DFT results

r2SCAN+rVV10 predicts that trigonal SrCd2Sb2 [#164] (remark: without LO-TO splitting) has a highest zone-center phonon frequency of 140 cm⁻¹.